Simulation summary

According to r2SCAN, Fe8Al (I4/mmm) has a maximum on-site magnetic moment of 2.77 μB, a μ0M of 2.24 T, an abs((N_↑ − N_↓)/(N_↑ + N_↓)) at EF of 47 % and a ferromagnetic stabilization energy relative to the lowest competing magnetic order of 218 meV per magnetic atom.

At the HSEsol level, Zn15Sn16CSb32 (P-4) shows an atomic volume of 30.6 A^3/atom.

At the r2SCAN level, BaPt2Sb2 (C2/m) shows an average formation energy E_f for a vacancy set of 0.52 eV.

According to r²SCAN+rVV10, the (101) surface of YIrGe (Pnma) has a WF of 3.06 eV.